DFT results

DFT-r2SCAN gives Ti4Al3 [P6/mmm] (+2% uniaxial strain parallel to [11-20]) a mean lateral strain ε_lat of -0.337 %.

DFT-r2SCAN gives In3Ag2Co2Sb3 [P3m1] (-3.6% uniaxial strain along [1-100]) a mean lateral strain ε_lat of 1.508 %.

DFT-PBEsol predicts that YMn2SnSi [I4mm] (+1% uniaxial strain parallel to [110]) has a mean lateral strain ε_lat of -0.238 %.

HSE06+D3 predicts that gamma-GaSe [R3m] (+1.6% uniaxial strain along [1-100]) has a mean lateral strain ε_lat of -0.375 %.

DFT-r2SCAN gives CdSc2SnO6 [R3] (+0.5% uniaxial strain parallel to [0001]) a mean lateral strain ε_lat of -0.128 %.

DFT-r2SCAN predicts that Nb2CoCu [I4/mmm] (+3% uniaxial strain parallel to [110]) has a mean lateral strain ε_lat of -0.924 %.

DFT-r2SCAN gives Mn2FePtPd2 [P4mm] (-1.5% uniaxial strain parallel to [110]) (remark: not the ground state) a mean lateral strain ε_lat of 0.581 %.

DFT-HSE06 gives MgPbSnTe3 [P3m1] (+3% uniaxial strain parallel to [0001]) a mean lateral strain ε_lat of -0.908 %.

r2SCAN+D3(BJ) gives NbSe2 (niobium(IV) selenide) [P6_3mc] (-1% uniaxial strain parallel to [11-20]) a mean lateral strain ε_lat of 0.310 %.

DFT-r2SCAN gives Pt3In2 [P63/mmc] (-1% uniaxial strain along [1-100]) a mean lateral strain ε_lat of 0.312 %.

DFT-r2SCAN gives ZrIr2SiGe [I4mm] (-1.5% uniaxial strain parallel to [001]) a mean lateral strain ε_lat of 0.445 %.

HSE06+D3 predicts that HfSn2SSe5 [P3m1] (+1.5% uniaxial strain along [1-100]) has a mean lateral strain ε_lat of -0.344 %.

DFT-r2SCAN gives NaAgCdSeS [P3m1] (+1.5% uniaxial strain along [1-100]) a mean lateral strain ε_lat of -0.493 %.

DFT-HSE06 gives chalcopyrite silver aluminium diselenide (-1.6% uniaxial strain parallel to [110]) a mean lateral strain ε_lat of 0.570 %.

DFT-r2SCAN predicts that InGa5B2P8 [R3m] (-1.6% uniaxial strain parallel to [0001]) has a mean lateral strain ε_lat of 0.346 %.

DFT-r2SCAN predicts that TaRu [P4/mmm] (+1.5% uniaxial strain along [001]) has a mean lateral strain ε_lat of -0.554 %.